DFT results

Formula, Space group, System, Theory, Remark, Result
the gas-phase dissociative ionization e⁻ + Mg(O2CH) → Mg + O2CH⁺ (rearranged) + 2 e⁻, -, -, r2SCAN-D4//ωB97X-D3(BJ), not checked against measurements, thermochemical threshold energy at 0 K 11.50 eV
c-Si, -, "complex of Sn on a lattice site and C at an interstitial site, charge +1, Cs symmetry, local vibrational mode: the 2nd highest of 2", HSE06 at r2SCAN's lattice, -, "harmonic wavenumber (64-site cell, one k-point) 818 cm-1"
zinc-blende AlSb, -, Zr incorporated on the Al sublattice, r2SCAN+rVV10 with HSE06 band edges, this method missed its lab check, highest stable charge 1 e; lowest stable charge -1 e
NiSi, Pnma, "free-standing 1.65 nm diameter [010] nanowire, 60 atoms per repeat, as Ni30Si30", RPBE on rescaled r2SCAN geometries, this method missed its lab check on elements' work functions; partly reconstructed from the ideal cut, work function 4.47 eV
(110)-cut slab of B1-GaN (Fm-3m) with 12 cationic layers and vacuum on both sides, -, before adsorption, r2SCAN+rVV10, not checked against measurements; it may have no barrier to the lower form; only metastable, "effective coordination number in cation layer 1 (counted from the surface, mean of both faces) 3.0; effective coordination number in cation layer 2 (counted from the surface, mean of both faces) 4.0; effective coordination number in cation layer 3 (counted from the surface, mean of both faces) 4.3; effective coordination number in cation layer 4 (counted from the surface, mean of both faces) 5.6; effective coordination number in cation layer 5 (counted from the surface, mean of both faces) 6.0; effective coordination number in cation layer 6 (counted from the surface, mean of both faces) 6.0"
the reaction Zn(N(CH3)2)* → Zn* + N(CH3)2* on W(110), -, -, rev-vdW-DF2, -, Zn-N distance in the transition state (breaking bond) 3.11 Å; magnitude of the transition state's imaginary frequency (rigid slab) 45 cm-1; net Bader charge on the adsorbate in the transition state -0.42 e; zero-point correction to the forward barrier -0.03 eV
wurtzite AlN, No. 186, "complex of a N vacancy and H at an interstitial site, trigonal C_3v center, charge q = +2", PBEsol at r2SCAN's lattice, the H fills the vacancy, mean distance from H to 3 Al neighbours (for the defect's H) 2.024 Å
"hydrogen interstitial defect in a-In-Ga-O, In/Ga = 2/1", -, S1 (180-atom structural model), HSE06 + transition-state theory with r2SCAN prefactors, "a learned potential made the glass; the activation energy is too high, to judge by measurements", "log10 of the defect's diffusivity in cm²/s (charge +1, at 100 °C) -18.2; log10 of the defect's diffusivity in cm²/s (charge +1, at 200 °C) -14.7; log10 of the defect's diffusivity in cm²/s (charge +1, at 300 °C) -12.4; log10 of the defect's diffusivity in cm²/s (charge +1, at 400 °C) -10.8"